DFT results

Crystal	Space group	Theory	Result
C₁₇H₁₄O₃	Cmc2₁, #36	r2SCAN+rVV10	mean C Bader volume 9.4 Å³; mean H Bader volume 6.2 Å³; mean O Bader volume 17.2 Å³
CuGePt₂	Cmcm, #63	r²SCAN	mean Pt Bader volume 18.7 Å³; mean Cu Bader volume 10.7 Å³; mean Ge Bader volume 12.5 Å³
KO₁₂P₄Rh	C2/m, #12	r²SCAN	mean K Bader volume 20.4 Å³; mean Rh Bader volume 11.7 Å³; mean P Bader volume 2.9 Å³; mean O Bader volume 16.1 Å³
AgPdSb₄	P2₁/c, #14	r²SCAN	mean Pd Bader volume 20.0 Å³; mean Ag Bader volume 20.5 Å³; mean Sb Bader volume 26.6 Å³
NNb₃Pt	Cmcm, #63	r²SCAN	mean Nb Bader volume 13.9 Å³; mean Pt Bader volume 22.8 Å³; mean N Bader volume 10.1 Å³
Cs₂I₄InTl	P2/m, #10	r2SCAN+rVV10	mean Cs Bader volume 41.6 Å³; mean Tl Bader volume 35.0 Å³; mean In Bader volume 34.2 Å³; mean I Bader volume 57.2 Å³
K3Cu2HP4O14	P-1	r2SCAN+U	mean K Bader volume 18.9 Å³; mean Cu Bader volume 10.8 Å³; mean H Bader volume 1.1 Å³; mean P Bader volume 2.9 Å³; mean O Bader volume 16.0 Å³
Cl₂FTlV	P4/mmm, #123	r2SCAN+U	mean Tl Bader volume 28.0 Å³; mean V Bader volume 11.2 Å³; mean Cl Bader volume 26.0 Å³; mean F Bader volume 14.8 Å³
KP₁₅	P1̄, #2	r2SCAN+rVV10	mean K Bader volume 21.6 Å³; mean P Bader volume 22.8 Å³
GaSm₃	Pm3̄m, #221	r²SCAN	mean Sm Bader volume 25.0 Å³; mean Ga Bader volume 34.2 Å³
CsF₁₂In₃Tl₂	R3̄m, #166	r²SCAN	mean Cs Bader volume 32.8 Å³; mean Tl Bader volume 38.4 Å³; mean In Bader volume 11.2 Å³; mean F Bader volume 17.1 Å³
C12H16I3KMnO15	P1	r2SCAN+U+rVV10	mean K Bader volume 19.7 Å³; mean Mn Bader volume 10.0 Å³; mean H Bader volume 4.1 Å³; mean C Bader volume 5.9 Å³; mean O Bader volume 15.5 Å³; mean I Bader volume 49.3 Å³
AgSbSrTe₃	P2₁/m, #11	r2SCAN+rVV10	mean Ag Bader volume 21.1 Å³; mean Sr Bader volume 20.7 Å³; mean Sb Bader volume 24.5 Å³; mean Te Bader volume 40.7 Å³
AgHg2RhF8	P2/m	r2SCAN+rVV10	mean Ag Bader volume 18.5 Å³; mean Hg Bader volume 17.7 Å³; mean Rh Bader volume 11.7 Å³; mean F Bader volume 12.1 Å³
CuGa₂Se₄	P4̄2m, #111	r²SCAN	mean Cu Bader volume 15.0 Å³; mean Ga Bader volume 14.4 Å³; mean Se Bader volume 30.0 Å³
Sr5(BO3)3Br	C2221	r²SCAN	mean Sr Bader volume 17.0 Å³; mean B Bader volume 1.6 Å³; mean O Bader volume 16.2 Å³; mean Br Bader volume 33.6 Å³
C18H15NO3	P-1	r2SCAN+rVV10	mean C Bader volume 8.8 Å³; mean H Bader volume 6.7 Å³; mean O Bader volume 16.6 Å³; mean N Bader volume 17.4 Å³
Ga₂MnTi₈	Immm, #71	r²SCAN	mean Ti Bader volume 13.5 Å³; mean Mn Bader volume 22.0 Å³; mean Ga Bader volume 24.2 Å³
Ga₂In₂Sr	I4/mmm, #139	r²SCAN	mean Sr Bader volume 21.6 Å³; mean In Bader volume 28.7 Å³; mean Ga Bader volume 24.3 Å³
BiMoS	C2/m, #12	r2SCAN+rVV10	mean Bi Bader volume 29.5 Å³; mean Mo Bader volume 14.8 Å³; mean S Bader volume 21.5 Å³
GdNi₅	P6/mmm, #191	r²SCAN	mean Gd Bader volume 15.9 Å³; mean Ni Bader volume 12.8 Å³
C₁₆H₁₁F₃O	P1̄, #2	r2SCAN+rVV10	mean C Bader volume 10.2 Å³; mean H Bader volume 6.1 Å³; mean O Bader volume 18.3 Å³; mean F Bader volume 15.3 Å³
HfTi2PtN	P4/mmm	r²SCAN	mean Hf Bader volume 12.6 Å³; mean Ti Bader volume 10.0 Å³; mean Pt Bader volume 29.3 Å³; mean N Bader volume 11.0 Å³
Li₄O₇P₂	P2₁/c, #14	r²SCAN	mean Li Bader volume 3.1 Å³; mean P Bader volume 2.8 Å³; mean O Bader volume 17.6 Å³
LaMg₁₇Y	R3m, #160	r²SCAN	mean La Bader volume 30.6 Å³; mean Y Bader volume 24.4 Å³; mean Mg Bader volume 16.4 Å³
CaRh2Sn	P4/mmm	r²SCAN	mean Ca Bader volume 11.1 Å³; mean Rh Bader volume 20.1 Å³; mean Sn Bader volume 18.6 Å³
Br₆Pb₄Te	Cm, #8	r2SCAN+rVV10	mean Pb Bader volume 25.8 Å³; mean Te Bader volume 40.4 Å³; mean Br Bader volume 33.2 Å³
BaSe₄SiSr	P2₁/m, #11	r2SCAN+rVV10	mean Ba Bader volume 27.9 Å³; mean Sr Bader volume 19.5 Å³; mean Si Bader volume 7.8 Å³; mean Se Bader volume 36.8 Å³
cubic CsI₃Sn	-	r2SCAN+rVV10	mean Cs Bader volume 46.1 Å³; mean Sn Bader volume 23.4 Å³; mean I Bader volume 53.8 Å³
CaFe₃Si₂	P6₃/mmc, #194	r²SCAN	mean Ca Bader volume 14.2 Å³; mean Fe Bader volume 13.5 Å³; mean Si Bader volume 19.8 Å³
CaFeMgNaO₁₂Si₄	C2, #5	r2SCAN+U	mean Na Bader volume 8.0 Å³; mean Ca Bader volume 11.5 Å³; mean Mg Bader volume 4.5 Å³; mean Fe Bader volume 7.6 Å³; mean Si Bader volume 2.8 Å³; mean O Bader volume 14.6 Å³
Ag₂AsK₄P	Amm2, #38	r2SCAN+rVV10	mean K Bader volume 22.5 Å³; mean Ag Bader volume 29.5 Å³; mean As Bader volume 39.6 Å³; mean P Bader volume 37.1 Å³